Calculated properties

crystal & symmetry & theory & computed band gap [eV] \\
\hline
YAgTe2 & P3m1 & HSE06 & 1.72 \\
Ni₂BiPbO₆ & R3, no. 146 & r2SCAN+U & 0.00 \\